First-principles data

According to r²SCAN, cation-ordered wurtzite WZn₃N₄ has an electron density-of-states effective mass of 1.38 m₀, a minimum directional electron effective mass of 1.00 m₀, a largest principal value of the conduction-band effective mass tensor of 1.46 m₀, a vertical energy gap from the conduction band edge to the next band up of 0.29 eV, a hole density-of-states effective mass of 1.46 m₀ and a m_h* along the lightest direction of 1.29 m₀.